Calculated properties

C7NClF4 in Pca21 | r²SCAN with spin–orbit coupling | r2SCAN gap with SOC: 3.63 eV
C₁₄H₂₄Si₂ in #12 | r²SCAN with spin–orbit coupling | r2SCAN gap with SOC: 4.87 eV
C₅H₁₂BrNO in #11 | r²SCAN with spin–orbit coupling | r2SCAN gap with SOC: 5.49 eV
barium palladium oxide Ba₄PdO₆ in #167 | r²SCAN with spin–orbit coupling | r2SCAN gap with SOC: 1.66 eV